DFT results

When Ba1 Cu9 Zn4 (I4/mcm, tetragonal) is calculated with DFT-r2SCAN, the phonon-limited resistivity at 300 K is 14 μΩ cm. We ran DFT-r2SCAN on B1 C2 Si1 (P-4m2, tetragonal) and found that its phonon-limited resistivity at 300 K is 12 μΩ cm. When Mg9 N2 Sc1 (R3m, rhombohedral) is calculated with DFT-PBEsol, the phonon-limited resistivity at 300 K is 10 μΩ cm. We ran DFT-r2SCAN on Ge2 Tc5 W2 (I4/mmm, tetragonal) and found that its phonon-limited resistivity at 300 K is 33 μΩ cm. We ran DFT-r2SCAN on Ho2BeAl2B7 (Amm2) and found that its phonon-limited resistivity at 300 K is 12 μΩ cm. When B2 Ge1 Mo5 (I4/mcm, tetragonal) is calculated with DFT-r2SCAN, the phonon-limited resistivity at 300 K is 40 μΩ cm. We ran DFT-r2SCAN on C14 Laves phase ScTc2 and found that its phonon-limited resistivity at 300 K is 91 μΩ cm. When In7GeO12 (R-3) is calculated with DFT-r2SCAN, the phonon-limited resistivity at 300 K is 12 μΩ cm. When Ge1 H3 Tb2 (Cmcm, orthorhombic) is calculated with DFT-r2SCAN, the phonon-limited resistivity at 300 K is 36 μΩ cm. When N3 Sr1 Zr2 (P-3m1, trigonal) is calculated with DFT-r2SCAN, the phonon-limited resistivity at 300 K is 39 μΩ cm. When B4 Os3 Re1 (P-6m2, hexagonal) is calculated with DFT-r2SCAN, the phonon-limited resistivity at 300 K is 10 μΩ cm. We ran DFT-PBEsol on Be1 Sc1 Si1 (P63/mmc, hexagonal) and found that its phonon-limited resistivity at 300 K is 16 μΩ cm. When MgTi4GeN4 (P63/mmc) is calculated with DFT-r2SCAN, the phonon-limited resistivity at 300 K is 211 μΩ cm. When cubic zirconium mononitride is calculated with DFT-r2SCAN, the phonon-limited resistivity at 300 K is 14 μΩ cm. When ZrN (Fm-3m) is measured, the resistivity is 21 μΩ cm (fcc). We ran DFT-r2SCAN on Hf3 Os2 Ru1 (P4/mmm, tetragonal) and found that its phonon-limited resistivity at 300 K is 5 μΩ cm. We ran DFT-PBEsol on Cu2 Y1 (Imma, orthorhombic) and found that its phonon-limited resistivity at 300 K is 26 μΩ cm.